Computed values

r²SCAN+U predicts that monoclinic MnAg2F8 (space group No. 12) has a net moment of 0.00 μB/atom.

r²SCAN+rVV10 predicts that trigonal Cu2CeCs3Cl9 (space group No. 164) has a net moment of 0.11 μB/atom.

r2SCAN meta-GGA gives monoclinic Ti2PuNa3S6 (space group No. 12) a net moment of 0.58 μB/atom.

r²SCAN+rVV10 predicts that rhombohedral Pu3NpRb4S8 (space group No. 166) has a net moment of 1.19 μB/atom.

r2SCAN meta-GGA predicts that cubic IrMnCrV (space group No. 216) has a net moment of 0.73 μB/atom.

r2SCAN meta-GGA predicts that orthorhombic Rh2MnNb (space group No. 59) has a net moment of 0.00 μB/atom.

r2SCAN meta-GGA predicts that La2VPt3Si4 (space group P-4m2) has a net moment of 0.00 μB/atom.

r²SCAN+rVV10 predicts that K2AgCl3F (space group Immm) has a net moment of 0.00 μB/atom.

r2SCAN meta-GGA predicts that MnFe2Ir (space group I4/mmm) has a net moment of 0.60 μB/atom.

r²SCAN+U gives monoclinic Cr2CaF10 (space group No. 5) a net moment of 0.00 μB/atom.

r2SCAN meta-GGA gives orthorhombic Ga2Ni8B (space group No. 71) a net moment of 0.00 μB/atom.

r2SCAN meta-GGA predicts that Mn2Si (space group P-62m) has a net moment of 2.00 μB/atom.

r2SCAN meta-GGA gives MnIr4 (space group I4/m) a net moment of 0.00 μB/atom.

r2SCAN meta-GGA predicts that tetragonal MgSr3Ba4 (space group No. 123) has a net moment of 0.03 μB/atom.

r²SCAN+rVV10 predicts that rhombohedral Pu2BrCl4 (space group No. 166) has a net moment of 1.57 μB/atom.

r²SCAN+U gives monoclinic SrMnTiP3O12 (space group No. 9) a net moment of 0.22 μB/atom.